## ScNb3O6 [P-62m]
r2SCANh results
static permittivity: 14.0

## monoclinic BiSc6Se5 (bismuth scandium selenide) [C2/m]
r2SCAN results
phonon-limited resistivity at 300 K: 76.2 μΩ cm

## monoclinic HgTe3 (mercury telluride) [C2], temperature: 300, bands: hse06, carriers: electrons, doping: 19
strained cells' stresses (r2SCAN+rVV10) results
longitudinal modulus, as AMSET was given it: 45 GPa

## La3MgO [Pm-3m]
r2SCAN+rVV10 results
bulk modulus: 60 GPa